Computed values

formula  symmetry  functional  result
Sr4Ca3Sn3N2  Cmmm  r²SCAN  resistivity times mean free path along worst axis 984 ×10⁻¹⁶ Ω m²
Ca₂LiSiN₃  P2₁/c, No. 14  r²SCAN  elastic constant (C44) 72.3 GPa; elastic constant (C55) 59.3 GPa; elastic constant (C66) 38.7 GPa; elastic constant (C15) -22.8 GPa; elastic constant (C25) -15.7 GPa; elastic constant (C35) 0.8 GPa